{"compound": "(010)-oriented Pb3Zn2S5 surface", "space_group": "C2/m", "system": "6.1 Å film", "method": "r2SCAN", "γ_surf [J/m2]": 0.43}
{"compound": "(100)-oriented PuIr2Si2 surface", "space_group": "P4/nmm", "system": "8.2 Å film", "method": "rVV10", "remark": "not the ground state", "net spin moment [μB/atom]": 1.03}